DFT results

compound & space group & functional & transverse acoustic velocity v$_T$ in polycrystalline form [km s⁻¹] & θ$_D$ from the mean sound velocity [K] \\
\hline
Mn$_3$HgSTe$_3$ & C2, no. 5 & r²SCAN & 1.560 & 168.8 \\
KRbH$_2$Cl$_4$ & I422, no. 97 & PET-OMat-S+D3(BJ) (machine-learned potential) & 1.798 & 205.0 \\